We ran GGA-PBEsol on CoNi₃GeSi₃ [Pm] (-1% (001) biaxial strain) and found that its computed E_g is 0.00 eV.
We ran r²SCAN+D3(BJ) on Mg₆S₃SeTe₂ [P3m1] and found that its computed E_g is 2.10 eV.
We ran rVV10 on K2CdZnAs2 [P-6m2] and found that its computed E_g is 0.00 eV.
When a sheet of BiSbSTe₂ (biaxial strain ε_∥ = +1%) is calculated with PBE+SOC, the computed E_g is 0.36 eV.
We ran HSE06 on AlBNAs [P3m1] and found that its computed E_g is 1.24 eV.
We ran HSE06@PBE on KLiO₈I₂ [R3̄m] and found that its computed E_g is 4.19 eV.
When HfTiSe₂Te₂ [P3m1] (-1.5% biaxial strain in (0001), no Poisson relaxation) is calculated with PBE+D3(BJ), the computed E_g is 0.00 eV.
We ran HSE06 on ordered Ga₀.₅Sc₀.₅N [P3m1] (using the GaAlN₂ cell parameters) and found that its computed E_g is 4.53 eV.